Formula, Symmetry, measured, Method, E_form [eV per atom]
Ti₅SiSb₂, I4/mcm, -, DFT-r2SCAN, -0.70
Zn₉Ga₄Te₁₁, Pm, -, r2SCAN+rVV10, -0.45
NaNiF₅, P2₁2₁2₁, -, DFT-r2SCAN, -2.12
TlCo2Te2, Cmmm, -, DFT-r2SCAN, -0.07
Ba₃Ta₆Si₄O₂₆, P6̄2m, -, DFT-r2SCAN, -3.23
CsBaBi, Pnma, -, DFT-r2SCAN, -0.93
Zr₆N₅, C2/m, -, DFT-r2SCAN, -1.79
Sc2IrAl, F-43m, -, DFT-r2SCAN, -0.79
HgZn₂S₃, Fdd2, -, DFT-r2SCAN, -0.71
PdS₂ (palladium disulfide), R3̄m, PdS2 (Pbca): formation enthalpy = -19 kcal/mol, r2SCAN+rVV10, -0.23
Na₂VO₃, Cmc2₁, -, r2SCAN+U, -2.25
Ge₂Sb₂TeSe₂S₂, P3̄m1, -, HSE06+D3, -0.18
YAgO₂, R3̄m, -, DFT-r2SCAN, -2.48
KAcO₂, P2₁/c, -, r2SCAN+rVV10, -2.71
Ba4SrZnW2O12, R-3, -, r2SCAN+U, -2.83
ordered Cs₁.₅Rb₀.₅PbSi, P4̄2c, -, DFT-HSE06, -0.16
SmNiH₃, Cmcm, -, DFT-r2SCAN, -0.55
AgGaAl, F-43m, -, DFT-r2SCAN, 0.05
ZnSiS₃, P4₂/mnm, -, DFT-r2SCAN, -0.84
MgTiTeO₆, P312, -, r2SCAN+U, -2.31
Ag3Cd2In, P-3m1, -, DFT-r2SCAN, -0.04
MgGa₂Te₄, Pc, -, r2SCAN+rVV10, -0.57
Rh₂Ir, R3̄m, -, DFT-PBEsol, 0.01
CdGe2Se, Pmm2, -, DFT-HSE06, -0.27
Ti₃O₄(TeO₃)₂, P1̄, -, DFT-HSE06, -2.27
ordered Sr₀.₅Ca₀.₅NiH₃, P4/nmm, -, DFT-r2SCAN, -0.48
NaThS₂, R3̄m, -, r2SCAN+rVV10, -1.87
ordered AgIn₀.₅Ga₀.₅Te₂, I4̄, -, r2SCAN+rVV10, -0.31
LiMn₉Ge₈Te₁₈, Cmmm, -, DFT-r2SCAN, -0.32
Cs2HgZnP2, C2/m, -, DFT-HSE06, -0.35
ScGe3, Pm-3m, -, DFT-r2SCAN, -0.22
LaZn₂PN₄, I4̄2m, -, DFT-r2SCAN, -0.87